Formula; Space group; Case; Theory; Remark; Result; measured
trigonal Mg₃SSe₂ (101̄0) surface; P3̄m1; 6.6 Å film; LDA; -; computed band gap 0.6 eV; -
trigonal Hg₂SeTe (112̄0) surface; P3m1; 9.1 Å film; HSEsol; -; computed band gap 1.3 eV; -
rhombohedral Sc₃Al₂N₅; R3̄m; neutral Al vacancy, 40-atom cell, from the pure elements; AM05; doubtful: it includes the strain energy of another functional's geometry; formation energy 8.2 eV; -
trigonal HfSSe; P3̄m1; -; PBEsol; -; computed smallest direct gap 1.519 eV; -
tetragonal LaCu₂Si₂; I4/mmm; As replacing Si, 1 in 10; PBE; -; substitution energy -0.3 eV; -
Cr2Mo2FeCoB4; P2/m; -; PBEsol; doubtful: it includes the strain energy of another functional's geometry; energy of mixing from Mo4FeCoB4 and Cr4FeCoB4 in the P4/m structure 29.80 meV/atom; -
monoclinic CdZnTe₂; Cm; -; HSE06@PBE; -; computed band gap 1.6 eV; -
rhombohedral Ge₂S₃Se; R3̄m; -; LDA; -; volume 19 Å³ per atom; -
rhombohedral In₂CS; R3m; -; LDA; doubtful: it includes the strain energy of another functional's geometry; formation energy 0.3 eV per atom; -
trigonal WMoN₂ (112̄0) surface; P3m1; 5.8 Å film; r2SCAN; doubtful: it includes the strain energy of another functional's geometry; surface energy 1.3 J/m²; -
rhombohedral LiInAsCl; R3m; Se replacing Cl, 1 in 7; PBEsol; doubtful; "net spin moment of the cell 0.003 μB; largest spin moment on one atom 0.000 μB"; -
zinc-blende cadmium(II) telluride (110) surface; -; 11.4 Å film; r2SCAN; -; electron affinity 3.7 eV; CdTe (F-43m): electron affinity = 4.28 eV (p-type)
Mg2Br3Cl; -; sheet; PBEsol; -; "mean in-plane Young's modulus of the sheet 28.50 N/m; energy of mixing from MgCl2 and MgBr2 as such sheets 12.16 meV/atom"; -
trigonal Ag₂LiCl₂Br (112̄0) surface; P3m1; 3.8 Å film; PBE; doubtful: it includes the strain energy of another functional's geometry; surface energy 0.1 J/m²; -
GeO₂ (germanium(IV) oxide); -; (001) slab, about 11 Å thick; PBE0@PBE; -; ionization energy 9.9 eV; -
Ta3SiC4; P-43m; -; PBE; -; "density of states within about 0.4 eV of the Fermi level 0.554 states/eV per atom; energy of mixing from SiC and TaC in the F-43m structure 251.7 meV/atom"; -